DFT results

MgNi2 in Fd-3m, Mn substituting for Ni, 1 in 16
functional: DFT (r2SCAN)
remark: doubtful
substitution energy E_sub: 0.07 eV